Simulation summary

compound  functional  remark  nearest-neighbour distance to Rh at the preferred adsorption site [Å]  had at the global-minimum site (zero at the clean surface's outermost atom) [Å]  Bader charge at the most stable site [e]  absolute value of the Hirshfeld-projected spin moment on the adatom, most stable site [μ_B]
a single Ru adatom on Rh(111) with a quarter monolayer of I  PBEsol  the adatom is metastable, as it's lower once it enters or rearranges the surface; functionals disagree on its spin; the added element's arrangement is assumed  2.38  -0.23  0.15  0.00